Simulation summary

DFT-r2SCAN predicts that BaZrP2 (Pnma) has a theoretical electronic band gap of 0.22 eV.
DFT-HSE06 gives Pb3CdZn2O6(OH)6 (P21/c) a theoretical electronic band gap of 1.70 eV.